Simulation summary

polar orthorhombic (Pca21) ZrO2 with In on 6.25% of the cation sites and compensating vacancies on 1.56% of the O sites, clamped to the polar phase's (001) plane at 0% biaxial strain, in its own lowest orientation, one quasi-random Zr30In2O63 cell by r²SCAN+rVV10 => volume per cation 34.05 Å^3, mean biaxial stress (tension positive) 0.0 GPa